crystal; space group; system; theory; remark; result
IrSi; Pnma; substrate-free layer, 1.66 nm thick, parallel to the (101) plane, 24 atomic layers, both faces Ir-terminated and cut 0.21 Å above the next Si layer, 300 K, current along [10-1]; DFT-r2SCAN; "not checked against measurements; magnetic here, unlike the bulk, perhaps spuriously; functionals differ widely on its moments"; "conductance per unit width in the ballistic limit (Fermi energy shifted by -0.2 eV) 7.01 G₀/nm; conductance per unit width in the ballistic limit (Fermi energy shifted by -0.1 eV) 5.93 G₀/nm; conductance per unit width in the ballistic limit (Fermi energy shifted by +0.1 eV) 4.06 G₀/nm; conductance per unit width in the ballistic limit (Fermi energy shifted by +0.2 eV) 3.88 G₀/nm"
NbAs; I41md; substrate-free layer, 2.95 nm thick, parallel to the (001) plane, 20 atomic layers, unlike faces with the top one Nb-terminated, with 8.3 H atoms/nm² adsorbed in an ordered layer on the top face, 300 K, current along the less conductive in-plane <100> axis; RPBE on rescaled r2SCAN geometries; "not checked against measurements; functionals differ widely on its moments"; "ballistic Landauer conductance per width 7.51 G₀/nm; G_ballistic/A 0.196 ×10¹⁵ S/m²; ballistic conductance per unit area relative to bulk 3.67; conductivity normalised by its bulk value at the same constant τ 2.56; ballistic conductance ratio G/G_clean (same crystallographic direction) 0.986"